First-principles data

tetragonal Sr₂SiSb₄ (I4̄2d); HSE; computed band-gap energy: 0.07 eV
rhombohedral CsPaI₆ (R3̄m); r²SCAN+rVV10; magnetization M: 0.00 μ_B/atom